Calculated properties

Calculations on hexagonal W₄Ni₃ intermetallic (P6/mmm) with HSE06 yield an electronic density of states near the Fermi level (within about 0.2 eV) of 0.725 states/eV per atom.

Calculations on hexagonal LaPtSn intermetallic (P6̄m2) ((112̄0)-plane biaxial strain: -2.4%) with PBEsol yield an electronic density of states near the Fermi level (within about 0.2 eV) of 0.476 states/eV per atom, an average band velocity magnitude at EF of 4.422 10⁵ m/s and an average in-plane stress (tensile positive) of -2.738 GPa.

With LDA, we obtain for Rh3Ag2Sb (P-3m1) an electronic density of states near the Fermi level (within about 0.2 eV) of 0.911 states/eV per atom.

Calculations on tetragonal Au₂CuSbS₄ (I4̄2m) (in the unit cell of Ag₂CuSbS₄) with HSE06 yield an electronic density of states near the Fermi level (within about 0.2 eV) of 0.027 states/eV per atom.

With SG4, we obtain for LaGaSi (C2/m) an electronic density of states near the Fermi level (within about 0.2 eV) of 0.501 states/eV per atom.

With r2SCAN-L, we obtain for cubic MgZr₂In intermetallic (Fm3̄m) an electronic density of states near the Fermi level (within about 0.2 eV) of 0.877 states/eV per atom and an average band velocity magnitude at EF of 2.753 10⁵ m/s.

Calculations on orthorhombic CSi₄ (Imma) with mTASK yield an electronic density of states near the Fermi level (within about 0.2 eV) of 0.087 states/eV per atom.

With r2SCAN+SOC, we obtain for orthorhombic yttrium iridium silicide (Y₂IrSi) (Amm2) (+2% [001] uniaxial strain, lateral dimensions fixed) an electronic density of states near the Fermi level (within about 0.2 eV) of 0.626 states/eV per atom, an average band velocity magnitude at EF of 3.097 10⁵ m/s, a strain energy per atom of 3.534 meV/atom and a σ_uniaxial (tensile > 0) of 2.492 GPa.

Calculations on TaNb2MoP4 (Pmm2) with HSE06 yield an electronic density of states near the Fermi level (within about 0.2 eV) of 0.260 states/eV per atom.

Calculations on hexagonal MgCd₅ intermetallic (P6̄2m) with LDA yield an electronic density of states near the Fermi level (within about 0.2 eV) of 0.244 states/eV per atom.

With PBEsol, we obtain for orthorhombic La₂AuAg₃ intermetallic (Pmm2) (under 1 GPa pressure) an electronic density of states near the Fermi level (within about 0.2 eV) of 0.851 states/eV per atom.

With LDA, we obtain for trigonal Sn₃S₅Se (P3m1) (in the unit cell of V₃S₅Se) an electronic density of states near the Fermi level (within about 0.2 eV) of 0.368 states/eV per atom.

With r2SCAN, we obtain for CaIrRuGe2 (I-4m2) an electronic density of states near the Fermi level (within about 0.2 eV) of 0.458 states/eV per atom.

Calculations on tetragonal SbTe (I4/mmm) with HSEsol yield an electronic density of states near the Fermi level (within about 0.2 eV) of 0.311 states/eV per atom and an average band velocity magnitude at EF of 13.40 10⁵ m/s.

With HISS+SOC, we obtain for orthorhombic V₅Ru intermetallic (Cmmm) (under biaxial strain of +1.5% in the (100) plane, other dimensions fixed) an electronic density of states near the Fermi level (within about 0.2 eV) of 0.597 states/eV per atom, a strain energy per atom of 9.791 meV/atom and an average in-plane stress (tensile positive) of 7.808 GPa.

With WC, we obtain for Pt4Au (R-3m) an electronic density of states near the Fermi level (within about 0.2 eV) of 1.472 states/eV per atom.